Computed values

compound  symmetry  system  functional  calculated minimum vertical band gap [eV]  experimental value
1T-SnSe2  -  +1.5% [1-100]/[11-20] shear strain  HSE06@PBE  1.461  unstrained SnSe2 (CdI2 type, P-3m1): smallest direct gap = 1.62 eV (single crystal, 300 K, forbidden direct transitions, optical absorption edge)
3C-SiC  -  -  DFT (r2SCAN)  5.033  smallest direct gap = 6.0 eV (cubic, 300 K)
ZnN2H4Se  P21  lattice fixed to that of ZnN2H4Te  DFT-PBEsol  2.134  -
ordered Ca0.5Sr0.5TiO3  P4/mmm  -  DFT-PBEsol  2.124  -